DFT results

At the one-shot HSE06 on r2SCAN+rVV10 orbitals and geometries level, a free-standing (100) film of 6 cation layers cut from antipolar orthorhombic (Pbca) Hf0.5Zr0.5O2 (indexed on a 10.0 × 5.2 × 5.1 Å cell, Hf and Zr in alternate planes, with 1 HF taken up on each face per 27 Å² cell) (remark: not checked against measurements; sensitive to the arrangement of H; the k-mesh can miss a band edge) shows a mean IE of the two faces of 8.88 eV, a mean electron affinity of the two faces of 3.13 eV and a calculated band gap E<sub>g</sub> (counting any surface states) of 5.7 eV.
At the LAK on r2SCAN geometries level, a Zn atom (neighbours O at 1.93, 1.95, 2.08, 2.20 and 2.39 Å; nearest metal Zn at 2.95 Å; 2.58 Å from the defect) at interstitial H (charge +1; as a hydroxyl; nearest metals Zn at 2.6 Å, Ga at 2.8 Å, In at 2.8 Å, In at 2.8 Å and Ga at 2.9 Å) in In-Ga-Zn oxide (amorphous, 2:1:3 metal atomic ratio) (remark: such values missed their lab check; a learned potential made the glass; includes a lasting rearrangement of the glass; the sign means little, as η is near 1) shows a nuclear quadrupole coupling constant C_Q of ⁶⁷Zn of -21.2 MHz and a η<sub>Q</sub> of 0.92.
At the PBEsol ΔSCF on r2SCAN+rVV10 geometries level, a surface Hf atom (bonded to 4 O and 2 F, and to F of the adsorbate; 0.9 Å below the adsorbate-free surface's top heavy atom) beside intact adsorbed SiF4 on fluorinated monoclinic HfO2(001), with 7.6 bridging F per nm² (coverage 0.95 per nm²) (remark: its lab check passed, but had no case like this; one of several forms of this termination; the surface is metastable, as it has a lower form; its calibration, in a metal, may not carry over; at best metastable, as a reacted form is lower; less sure for a transition metal in a compound) shows a BE(Hf 4f7/2) relative to E<sub>vac</sub> of the surface prior to adsorption (single-line experimental calibration) of 22.54 eV.
According to DFT-r2SCAN, Ge on In's site at the In core of the perfect 60° dislocation in InP in F-43m (Burgers vector 1/2⟨110⟩, line along ⟨110⟩, glide plane (111), core structure: glide set, with a 5/7 ring and a single period, one defect per 16.7 Å of line) has a nearest-neighbor distance of Ge at the dislocation core, charge state +1 of 2.33 Å, a Löwdin atomic charge of Ge at the dislocation core (defect charge state +1) of 0.35 e, a distance from the dislocation core center to the most stable site, q = +1 of 4.7 Å and an excess Voronoi cell volume in the defect-free core at its preferred segregation site (charge state +1) of -5.2 %.
According to optB88-vdW on rev-vdW-DF2 geometries, an ordered monolayer of the alcohol C18H38O (R-OH → RO* + ½ H2, R = octadecyl) on pristine Ta(110) (areal density 4.35 nm⁻², 1-molecule supercell) (remark: this kind of calculation missed its lab check; such changes were mostly too negative; noisy by about 0.05 eV) has a work-function modification Δϕ due to the coating of -2.37 eV.
According to LAK ΔSCF on r2SCAN geometries, an In atom (with a share of the trapped electrons; neighbours O at 2.06, 2.20 and 2.30 Å; nearest metal Zn at 2.64 Å; 3.51 Å from the defect) at interstitial H (charge -1; as a hydroxyl; nearest metals Ga at 2.6 Å, Ga at 2.7 Å, In at 2.9 Å, Ga at 3.0 Å and Ga at 3.4 Å) in InGaZnO<sub>4</sub> with an amorphous structure (remark: not checked against measurements; a learned potential made the glass; metals trap two of the electrons, and in HSE06 such forms are almost never as stable as charge +1; includes a lasting rearrangement of the glass; without the cell's charged background, about 0.2 eV higher per unit of positive charge) has a ΔE<sub>B</sub>(In 3d) with respect to the pristine-film In average of -0.17 eV.
At the DFT-HSE06 level, interstitial O near the interface of amorphous HfO2 on amorphous InGaZn4O7 (1.0 Å into the amorphous InGaZn4O7 from interface 2, bonded to 2 O at charge +2, bonded to 2 Hf + 1 Zn at charge -2) (remark: one site in one model; a metastable level; this method missed its lab check) shows a (+2/+1) charge transition level above the VBM of amorphous InGaZn<sub>4</sub>O<sub>7</sub> of 1.46 eV, a CTL (+2/+1) depth below the a-InGaZn<sub>4</sub>O<sub>7</sub> CBM of 1.01 eV, a (+2/+1) charge transition level above the VBM of amorphous HfO<sub>2</sub> of 1.48 eV and a CTL (+2/+1) depth below the a-HfO<sub>2</sub> CBM of 4.07 eV.
According to r2SCAN+rVV10, a shorted capacitor of wurtzite Al0.67Sc0.33N (0001) between W(110) electrodes (8 cation planes thick, ordered alloy with zigzag chains of the rarer cation, bcc W strained to fit the film, abrupt single-domain model, with 1 N added for each outermost cation at its top interface, polarized toward the top interface, planes counted from the interface that the polarization points away from) (remark: not checked against measurements) has a polar cation–anion offset (out of plane, cation plane no. 1) of 0.55 Å, a polar cation–anion offset (out of plane, cation plane no. 2) of 0.53 Å, a polar cation–anion offset (out of plane, cation plane no. 3) of 0.53 Å, a polar cation–anion offset (out of plane, cation plane no. 4) of 0.53 Å, a polar cation–anion offset (out of plane, cation plane no. 5) of 0.53 Å and a polar cation–anion offset (out of plane, cation plane no. 6) of 0.53 Å.
According to DFT-r2SCAN, a vacancy of S next to interstitial H in 2H-MoS2 in P63/mmc (2H polytype, at the measured lattice, charge +1, C3v symmetry, atom: the defect's H, with 3 Mo as neighbours) has an ω<sub>E</sub> (stiffest axis, all other atoms clamped) of 1053 cm⁻¹, an Einstein wavenumber along the intermediate principal axis (all other atoms fixed) of 779 cm⁻¹ and a single-atom vibrational frequency in the softest direction with all other atoms frozen of 771 cm⁻¹.
At the rev-vdW-DF2 level, H2 adsorbed on Si-terminated C54-TiSi2(111) precovered with 10.3 Cl per nm² (1.36 nm² cell) (remark: the surface itself rearranges; the layer rearranges into a lower form than its reference; an adsorbed state may be short-lived; the layer has a lower arrangement that the search missed; may include a further rebuilding of the surface) shows a net QTAIM charge on the adsorbate of 0.00 e, an adsorption-induced work function change of -0.01 eV and an ω<sub>max</sub> of the adsorbate (harmonic) of 4279 cm⁻¹.
According to ωB97X-D3(BJ), gaseous Cu(CH3CH(CH3)O)(dmap) (dmap: 1-dimethylamino-2-propoxide) has a dipole moment μ of 4.98 D.
At the harmonic transition-state theory on rev-vdW-DF2 level, the reaction CH3CH2OH* → CH2CH2OH* + H* on Ru(0001) precovered with 1.9 (MeCp) per nm² (1.59 nm² cell) (remark: this method missed its lab check on clean surfaces' barriers; any barrier to entering the layer is left out) shows a log10 of the reactive sticking probability at 300 °C, assuming no blocking by the layer of -5.3.
According to r2SCAN-D4//ωB97X-D3(BJ), the ligand-exchange pathway from ReF<sub>6</sub> + SiH(CH<sub>3</sub>)<sub>3</sub> to ReHF<sub>5</sub> + SiF(CH<sub>3</sub>)<sub>3</sub> in the gas phase (remark: not checked against measurements; part of the path wasn't followed, so the barrier may be higher; strong spin-orbit coupling is left out) has a ΔH‡(298 K) relative to separated reactants on the doublet surface of 32.3 kJ/mol.
According to ωB97M-V/SMD//B3LYP-D4, H<sub>3</sub>O⁺-mediated Si–O bond hydrolysis in Si(OSiH<sub>3</sub>)(OH)<sub>2</sub>–OSiH<sub>3</sub> (SiO<sub>2</sub> cluster model) in aqueous solution (with 4 extra explicit water molecules and 1 M etchant, via an associative route) (remark: this method missed its lab check; probably too high, as the hydronium must stay beside the bond) has an effective activation Gibbs energy at 25 °C (maximum rise above the lowest preceding minimum, reactants included) of 81.1 kJ/mol, a lg(k/s⁻¹) per bond from Eyring theory at 25 °C and c(etchant) = 1 mol/L of -1.4 and a log_10 of the second-order transition-state theory rate constant per bond in M⁻¹ s⁻¹ (25 °C, dilute limit) of -1.4.
According to PBEsol + Kubo-Greenwood, amorphous solid Sc<sub>2</sub>Al (simulated melt quench, clamped nuclei) (remark: the same calculation in r2SCAN missed its lab check on glasses; a learned potential made the glass) has a residual electrical resistivity of 197 uOhm cm.
According to DFT-r2SCAN, an O atom (bonded to 1 In and 2 Ga; 2.44 Å from the defect) at interstitial H (charge -1; as a hydroxyl; nearest metals Ga at 2.3 Å, Ga at 2.5 Å, In at 2.5 Å, Ga at 2.9 Å and In at 3.0 Å) in amorphous oxide of In and Ga in the atomic ratio 1:2 (remark: such values missed their lab check; a learned potential made the glass; metals trap two of the electrons, and in HSE06 such forms are almost never as stable as charge +1; includes a lasting rearrangement of the glass; the sign means little, as η is near 1) has a ¹⁷O quadrupolar coupling constant C_Q of 3.04 MHz and a η<sub>Q</sub> of 1.